Calculated properties

1. Ni2Co3Ge [P-3m1]: GGA-PBEsol magnetic moment per atom 0.65 Bohr magnetons per atom
2. PtIrBaO6 [P312, no. 149], +1% equibiaxial strain in (0001), other strain components zero: M06-SX magnetic moment per atom 0.33 Bohr magnetons per atom
3. Au2V [Cmcm, no. 63]: MS-PBEl magnetic moment per atom 0.00 Bohr magnetons per atom
4. La3Mn2N3P2 [I4/mmm]: GGA-PBEsol magnetic moment per atom 0.28 Bohr magnetons per atom
5. CdMnSc2C [P4/mmm, no. 123]: HSE magnetic moment per atom 0.00 Bohr magnetons per atom
6. Ir2Co3PtAl2 [Pmmm], -1% biaxial strain in the (001) plane: GGA-PBEsol magnetic moment per atom 0.59 Bohr magnetons per atom
7. FeNaO3 [R-3, no. 148]: SOGGA magnetic moment per atom 0.00 Bohr magnetons per atom
8. Ga3Fe4Ge [R3, no. 146]: r²SCAN magnetic moment per atom 1.03 Bohr magnetons per atom
9. Nb2SnVS8 [Pmm2]: rVV10 (remark: doubtful) magnetic moment per atom 0.15 Bohr magnetons per atom
10. MoGd2O6 [I-42m, no. 121]: PBEsol+SOC magnetic moment per atom 1.55 Bohr magnetons per atom
11. NiCoW2Nb4 [R-3m, no. 166]: r²SCAN magnetic moment per atom 0.33 Bohr magnetons per atom
12. CuCo2Sn2 [Pmma]: WC magnetic moment per atom 0.09 Bohr magnetons per atom